monoclinic ZnGaInO4 (P2/m), Mg–O complex (Mg_Zn–O_i), with its cations ordered, in its lowest form at each charge
functional: r2SCAN
remark: not checked against measurements
relaxation volume of the defect with charge +1, electron chemical potential at the VBM: 10.3 Å^3
relaxation volume for q = +1, E_F at the CBM: 13.5 Å^3

a rearranged form of amorphous SiO2 with OH, after adsorbing 1.4 HCl per nm², 1.45 nm² cell
functional: r²SCAN+rVV10
remark: a rebuilt layer, which a real surface needn't reach; from a provisional projection; one patch of a glass that a learned potential made
ICOHP(H-O), mean for added H bonded to 1 O: -9.30 eV
mean hydrogen–oxygen bond order (ICOBI) for added hydrogen bound to 1 O: 0.77

CH3CH2CHCH2* on Rh(111)
functional: r²SCAN+rVV10//rev-vdW-DF2
remark: the same calculation in rev-vdW-DF2 missed its lab check; the slab's lower magnetic state isn't used
adsorption energy E_ads (negative = bound): -1.69 eV
formation energy (reference species: CH4(g), H2(g)): 2.20 eV

gaseous MoCl(OH)⁻, sextet, anion of: chloro(hydroxo)molybdenum
functional: ωB97X-D3(BJ)
Mo Hirshfeld charge: -0.01 e
Cl Hirshfeld charge: -0.54 e
Hirshfeld charge of the hydroxo ligand: -0.45 e
Hirshfeld spin density on Mo: 4.70
Hirshfeld spin density on Cl: 0.15
spin population (Hirshfeld) of the hydroxido ligand: 0.14